DFT results

Task: estimate the r2SCAN+rVV10 result for OsC6N4H8Cl4 in P-1, #2.
Answer: shortest N–H distance 1.02 Å, shortest C–H distance 1.08 Å, shortest C–N distance 1.34 Å, shortest Os–N distance 2.04 Å and shortest Os–Cl distance 2.33 Å

Q: What does r2SCAN give for CsK2O6 in P6/mmm, #191?
A: The closest O–O contact distance is 1.33 Å, the shortest K–O distance is 2.90 Å and the shortest Cs–O distance is 2.93 Å.